DFT results

Calculations on trigonal Bi2CaO6 (P-31m) (+1% (0001) biaxial strain) with HSE06 yield a strain normal to the (0001) plane of -1.076 %. Calculations on rhombohedral Al3GaInN5 (R3m) (-1.5% (0001) biaxial strain) with r²SCAN yield a strain normal to the (0001) plane of 0.627 %. Calculations on HfTi3Si2C6 (P3m1) (-1.5% biaxial strain in the (0001) plane) with r²SCAN yield a strain normal to the (0001) plane of 1.078 %. With r²SCAN, we obtain for trigonal AlGa2Ni2 (P-3m1) (+0.5% (0001) biaxial strain) a strain normal to the (0001) plane of -0.192 %. Calculations on rhombohedral GaInS2 (R3m) (-2% (0001) biaxial strain) with r2SCAN+D3(BJ) yield a strain normal to the (0001) plane of 1.222 %. With r²SCAN, we obtain for trigonal Ba2MnSe6Ti (P-3m1) (+2.25% (0001) biaxial strain) (remark: not the ground state) a strain normal to the (0001) plane of -0.930 %. Calculations on rhombohedral Al2NP (R3m) (-3% (0001) biaxial strain) with r²SCAN yield a strain normal to the (0001) plane of 1.391 %. Calculations on rhombohedral Al2AsIn2P3 (R3m) (+3% (0001) biaxial strain) with HSE06 yield a strain normal to the (0001) plane of -1.535 %. With r2SCAN+D3(BJ), we obtain for rhombohedral N2S6V (R3) (+1.5% (0001) biaxial strain) a strain normal to the (0001) plane of -0.304 %. With r²SCAN, we obtain for trigonal CdF6SrZn (P312) (-1% (0001) biaxial strain) a strain normal to the (0001) plane of 1.631 %. Calculations on rhombohedral Cu2In4Ni (R-3m) (+2% (0001) biaxial strain) with r²SCAN yield a strain normal to the (0001) plane of -2.246 %. Calculations on trigonal K5P2Rb (P3m1) (+1.5% (0001) biaxial strain) with HSE06 yield a strain normal to the (0001) plane of -0.495 %. With r²SCAN, we obtain for hexagonal BrFr6ISe2 (P-6m2) (+1% (0001) biaxial strain) a strain normal to the (0001) plane of -0.752 %. Calculations on rhombohedral Al4AsP2Sb (R3m) (+1.5% (0001) biaxial strain) with r²SCAN yield a strain normal to the (0001) plane of -0.712 %. With r²SCAN, we obtain for trigonal CdSe2Sn2Te (P3m1) (-1.5% (0001) biaxial strain) a strain normal to the (0001) plane of 1.953 %. Calculations on hexagonal C2SiZr (P63mc) (-1.5% (0001) biaxial strain) with HSE06 yield a strain normal to the (0001) plane of 0.760 %. Calculations on rhombohedral In2O6Zn3 (R3m) (+3% (0001) biaxial strain) with HSE06 yield a strain normal to the (0001) plane of -2.630 %. With r²SCAN, we obtain for trigonal CdMgSSe (P3m1) (+1% (0001) biaxial strain) a strain normal to the (0001) plane of -0.929 %. With r2SCAN+D3(BJ), we obtain for trigonal Mo2Se6Ti (P3m1) (-1.5% (0001) biaxial strain) a strain normal to the (0001) plane of 0.841 %. Calculations on trigonal Al2As2InN (P3m1) (-1.5% (0001) biaxial strain) with r²SCAN yield a strain normal to the (0001) plane of 0.759 %. With HSE06, we obtain for trigonal H6LiNa2Rh (P-3m1) (+1.6% (0001) biaxial strain) a strain normal to the (0001) plane of 0.194 %. With r²SCAN, we obtain for trigonal B2GaP3 (P3m1) (-0.8% (0001) biaxial strain) a strain normal to the (0001) plane of 0.222 %. With r2SCAN+D3(BJ), we obtain for YHBr2 (P63/mmc) (-1.2% biaxial strain in the (0001) plane) a strain normal to the (0001) plane of 0.537 %. With r2SCAN+D3(BJ), we obtain for Bi3InS6 (R3m) (+4.5% biaxial strain in the (0001) plane) a strain normal to the (0001) plane of -4.820 %. Calculations on 2H-aluminum monophosphide (-1% (0001) biaxial strain) with r²SCAN yield a strain normal to the (0001) plane of 0.477 %. Calculations on ZrTi2Ni3Si3 (P3m1) (+3% biaxial strain in the (0001) plane) with r²SCAN yield a strain normal to the (0001) plane of -1.858 %. Calculations on rhombohedral Al2BaBi2O7 (R32) (+0.75% (0001) biaxial strain) with HSE06 yield a strain normal to the (0001) plane of -0.459 %. Calculations on TaNbCo3Cu (R3m) (-1.5% biaxial strain in the (0001) plane) with r²SCAN yield a strain normal to the (0001) plane of 1.187 %. Calculations on ilmenite-type zinc metagermanate (R-3) (+2.4% (0001) biaxial strain) with r²SCAN yield a strain normal to the (0001) plane of -1.685 %. Calculations on rhombohedral CSSc2 (R3m) (+1% (0001) biaxial strain) with r²SCAN yield a strain normal to the (0001) plane of -0.357 %. With r²SCAN, we obtain for hexagonal Mn3Ge (P63/mmc) (+0.8% biaxial strain in the (0001) plane) a strain normal to the (0001) plane of -0.240 %. With r2SCAN+rVV10, we obtain for trigonal MoSe3TeZr (P3m1) (-0.5% (0001) biaxial strain) a strain normal to the (0001) plane of 0.327 %.